First-principles data

1. YCo2BGe [I4mm]: DFT (LDA) average DOS within approximately ±0.2 eV of the Fermi level 0.459 states/eV per atom
2. TiMoReS6 [Cm]: r²SCAN+rVV10 average DOS within approximately ±0.2 eV of the Fermi level 0.173 states/eV per atom
3. Co2MgY2 [Immm, No. 71], under 1.5 GPa pressure: DFT-r2SCAN average DOS within approximately ±0.2 eV of the Fermi level 0.504 states/eV per atom
4. Ti4CN3 [P-3m1]: r²SCAN-L average DOS within approximately ±0.2 eV of the Fermi level 0.354 states/eV per atom
5. CNNbW [Pmma, No. 51]: DFT-HSE06 average DOS within approximately ±0.2 eV of the Fermi level 0.151 states/eV per atom
6. dihafnium nitride [P-3m1, No. 164]: HSE12s average DOS within approximately ±0.2 eV of the Fermi level 0.524 states/eV per atom, average Fermi velocity 4.086 10⁵ m/s
7. Hf2InNb2 [I4/mmm, No. 139]: optB86b-vdW average DOS within approximately ±0.2 eV of the Fermi level 0.887 states/eV per atom
8. anti-NiAs-type niobium(III) nitride, -0.75% uniaxial strain parallel to [1-100]: MN15-L average DOS within approximately ±0.2 eV of the Fermi level 0.183 states/eV per atom, average Fermi velocity 4.678 10⁵ m/s
9. RhCuTe4 [P2/m], at 2 GPa: BLYP average DOS within approximately ±0.2 eV of the Fermi level 0.402 states/eV per atom
10. Ga2PTi6 [P-62m, No. 189]: DFT-PBEsol average DOS within approximately ±0.2 eV of the Fermi level 0.823 states/eV per atom, arithmetic mean of the Voigt and Reuss shear moduli 79.92 GPa, VRH Young's modulus 201.6 GPa, elastic stiffness coefficient c11 248.5 GPa, elastic stiffness coefficient c12 82.41 GPa, elastic stiffness coefficient c13 101.6 GPa
11. MnOsAl [P4/nmm]: LDA (VWN) average DOS within approximately ±0.2 eV of the Fermi level 0.913 states/eV per atom
12. CuNbNi2 [P4/mmm, No. 123]: DFT (LDA) average DOS within approximately ±0.2 eV of the Fermi level 1.059 states/eV per atom, average Fermi velocity 2.720 10⁵ m/s